DFT results

When Ga3NPAs in P3m1 (-2.4% biaxial strain in the (11-20) plane) is calculated with DFT (PBEsol), the electronic DOS in a window of about ±0.2 eV centered on the Fermi energy is 0.075 states/eV per atom, the strain energy is 11.34 meV per atom and the mean in-plane stress σ_∥ (positive = tensile) is -4.409 GPa.